Calculations on Zn substituting for Ga in La2Cu2Ga [P4/mbm] (1 in 6) with GGA-PBEsol yield a substitution energy of 0.6 eV.
Calculations on a lead dopant on an antimony site (PbSb) (site 2 of 3) in Ge₂BiSb₃Te₈ [No. 8] (1-in-9 replacement) with r2SCAN+rVV10 yield a substitution energy of -0.6 eV.
Calculations on a zirconium dopant on a tantalum site (ZrTa) in intermetallic Ti₃Ta₂NbRu₆ [No. 164] (1-in-8 replacement) with DFT-LDA (remark: doubtful: it includes the strain energy of another functional's geometry) yield a substitution energy of -0.6 eV.
Calculations on an aluminum dopant on a silicon site (AlSi) in magnesium lanthanum rhodium silicide MgLaRhSi₂ [No. 119] (1-in-10 replacement) with MACE-MPA-0 (machine-learned potential) yield a substitution energy of 0.7 eV.
With r2SCAN+rVV10, we obtain for C substituting for N (3-fold site) in W2N3 [P63/mmc] (1 in 24) a substitution energy of 2.4 eV.
Calculations on a cadmium dopant on a palladium site (CdPd) (next to 7 Ge and 1 Pd) in palladium germanide Pd₃Ge₄ [No. 166] (1-in-12 replacement) with GGA-PBEsol yield a substitution energy of 1.7 eV.
With r2SCAN+SOC, we obtain for a lithium dopant on a magnesium site (LiMg) in intermetallic MgYSn₂ [No. 123] (1-in-8 replacement) a substitution energy of -0.4 eV.
Calculations on a chlorine dopant on a sulfur site (ClS) (next to 4 Cd) in cadmium mercury sulfide Cd₅HgS₆ [No. 3] (1-in-12 replacement) with r²SCAN yield a substitution energy of 0.5 eV.
With r²SCAN, we obtain for a sodium dopant on a hafnium site (NaHf) (site 2 of 2) in hafnium zirconium tungsten carbide Hf₂Zr₂WC₅ [No. 160] (1-in-6 replacement) a substitution energy of 7.1 eV.
With GGA-PBEsol, we obtain for a lanthanum dopant on a barium site (LaBa) (20-fold site) in intermetallic BaPt₃ [No. 12] (1-in-9 replacement) a substitution energy of -1.2 eV.
With r2SCAN+D3(BJ), we obtain for an antimony dopant on a tin site (SbSn) in intermetallic PdAuSn₄ [No. 123] (1-in-16 replacement) a substitution energy of 0.3 eV.
With GGA-PBEsol, we obtain for a nickel dopant on a palladium site (NiPd) in L21 ScPd₂In (1-in-16 replacement) a substitution energy of 0.9 eV.
Calculations on Tl substituting for Cd in AgCuCdSiS4 [I-4] (1 in 4) with GGA-PBEsol yield a substitution energy of 1.1 eV.
Calculations on a sodium dopant on an indium site (NaIn) in indium gallium zinc oxide InGaZnO₄ [No. 160] (1-in-7 replacement) with MACE-MPA-0 (machine-learned potential) yield a substitution energy of 2.3 eV.
With DFT-LDA, we obtain for a manganese dopant on a copper site (MnCu) in delafossite YCuO₂ [No. 166] (1-in-7 replacement) (remark: doubtful: it includes the strain energy of another functional's geometry) a substitution energy of 0.7 eV.
With PET-OMat-S (machine-learned potential), we obtain for Ag substituting for In in La3RuIn [R3c] (1 in 6) a substitution energy of 0.7 eV.
With r²SCAN, we obtain for a titanium dopant on a germanium site (TiGe) (6-fold site) in gamma-Ge₃N₄ (1-in-24 replacement) a substitution energy of -3.0 eV.
Calculations on a silver dopant on a platinum site (AgPt) (site 1 of 2) in intermetallic Ti₆Pt₇Al₁₆ [No. 225] (1-in-7 replacement) with r²SCAN yield a substitution energy of 3.3 eV.
Calculations on a cadmium dopant on an aluminum site (CdAl) (4-fold site) in intermetallic Ba₅InAl₅ [No. 187] (1-in-15 replacement) with rev-vdW-DF2 (remark: doubtful: it includes the strain energy of another functional's geometry) yield a substitution energy of 0.4 eV.
With GGA-PBEsol, we obtain for a germanium dopant on an aluminum site (GeAl) (next to 8 Al and 4 Mo) in intermetallic TaTiMo₂Al₁₂ [No. 69] (1-in-24 replacement) a substitution energy of 0.8 eV.
With r²SCAN, we obtain for a ruthenium dopant on an iridium site (RuIr) in calcium zirconium iridium silicide CaZrIr₄Si₄ [No. 123] (1-in-12 replacement) a substitution energy of 0.4 eV.
With GGA-PBEsol, we obtain for a nickel dopant on a cobalt site (NiCo) in intermetallic TaNbRu₅Co [No. 123] (1-in-4 replacement) a substitution energy of -0.3 eV.
With rVV10, we obtain for an arsenic dopant on a selenium site (AsSe) (next to 3 Sn) in SnPtS₃Se [No. 8] (1-in-6 replacement) a substitution energy of 1.4 eV.
With GGA-PBEsol, we obtain for Fe substituting for Ca (site 1 of 2) in Ca3V2O8 [C2/m] (1 in 12) (remark: doubtful: the cell's symmetry or starting geometry may have kept it from a lower structure) a substitution energy of 6.0 eV.
With optB86b-vdW, we obtain for a sodium dopant on a barium site (NaBa) in barium tin oxide BaSnO₃ [No. 74] (1-in-6 replacement) (remark: doubtful: it includes the strain energy of another functional's geometry) a substitution energy of 5.1 eV.
Calculations on a gallium dopant on a zinc site (GaZn) (site 1 of 2) in zinc telluride ZnTe [No. 59] (1-in-12 replacement) with MACE-MPA-0+D3(BJ) (machine-learned potential) (remark: doubtful: it relaxed to a cell whose proportions differ from the given one's by over 8%) yield a substitution energy of 0.1 eV.
Calculations on a germanium dopant on a silicon site (GeSi) in copper silicide Cu₇Si [No. 225] (1-in-4 replacement) with GAM (remark: doubtful: it includes the strain energy of another functional's geometry) yield a substitution energy of 0.7 eV.
With optB86b-vdW, we obtain for a tantalum dopant on a zirconium site (TaZr) (8-fold site) in zirconium nickel antimonide Zr₅NiSb₃ [No. 193] (1-in-20 replacement) (remark: doubtful: it includes the strain energy of another functional's geometry) a substitution energy of 1.2 eV.
With MS-PBEl, we obtain for a hafnium dopant on a zirconium site (HfZr) (8-fold site) in intermetallic Zr₅Pt₃ [No. 193] (1-in-20 replacement) (remark: doubtful: it includes the strain energy of another functional's geometry) a substitution energy of -0.1 eV.
With HSE, we obtain for S substituting for Sb in InSb [P3m1] (1 in 18) (remark: doubtful) a substitution energy of 0.2 eV.
Calculations on a germanium dopant on a silicon site (GeSi) (next to 3 Fe) in zirconium iron silicide Zr₃FeSi₃ [No. 12] (1-in-18 replacement) with HSE (remark: doubtful: it includes the strain energy of another functional's geometry) yield a substitution energy of 0.6 eV.
With N12, we obtain for a phosphorus dopant on a silicon site (PSi) in hexagonal WSi₂ [No. 180] (1-in-18 replacement) a substitution energy of 1.0 eV.